Calculated properties

Crystal; Space group; System; Theory; Near-Fermi-level density of states (DOS, window half-width ≈ 0.4 eV) [states/eV per atom]
La2Cu4AlSn3; P-4m2, tetragonal; neutral Al-on-La antisite, 30-site supercell; r²SCAN+SOC; 0.362
rock-salt indium(II) selenide; -; Be replacing In, on 1 of 16 sublattice sites; r2SCAN; 0.382
HfZrAsP; P63mc, hexagonal; Se replacing P, on 1 of 8 sublattice sites; r²SCAN+SOC; 0.279
V5Mo; P-3m1, trigonal; Nb replacing vanadium (site 1 of 3), on 1 of 30 sublattice sites; PBEsol; 1.367